Simulation summary

At the TASK level, a near-interface Si dangling bond with three Si back-bonds at SiO2/Si(001) in model 3 (d_int = 0.9 Å (in Si, from interface #2)) (remark: one site in one model; one charge is only metastable; the same calculation in HSE06 failed its lab check) shows a +1/0 CTL with respect to the VBM of Si of -0.42 eV.